| Compound | Symmetry | Case | Theory | Remark | Result |
|---|---|---|---|---|---|
| Nb4N3 | I4/mmm | W impurity, element-rich limits at μi = μi(pure element) or where a vacancy formation energy reaches zero, other compounds neglected | PBEsol on r2SCAN geometries | the same calculation in r2SCAN missed its lab check | Q (V_Nb mechanism, equilibrium, Nb-rich, from the most stable site) 5.84 eV; activation energy for Nb-vacancy-mediated diffusion at equilibrium under N-rich conditions, referenced to the most stable site 3.80 eV |
| Sb-substituted ZnO (P63mc, Zn-site dopant fraction 2.08%, dopant density 8.8×10²⁰ cm⁻³) | - | neutral dopants in a periodic supercell, lattice constants fixed at the undoped r2SCAN values, 3m site symmetry, without SOC | r2SCAN | not checked against measurements; another form is close in energy, and other methods may prefer it | electron–dopant coupling strength (RMS matrix element × cell volume, Δk = 0.60 Å⁻¹, 1.05 eV from the CB edge) 100 eV Å³ |